First-principles data

When the reaction OH* + toluidine → C7H8N* + H2O (toluidine = p-toluidine) on a-HfO$_{2}$ with a surface OH coverage of 6.7 per nm² (1.19 nm² supercell, gas pressure 10 Pa) is calculated with transition-state theory on optB88-vdW//r2SCAN+rVV10 (remark: not checked against measurements; one patch of a glass that a learned potential made), the log10 of the desorption rate constant of the gaseous product in s⁻¹ at 250 °C is 8.6.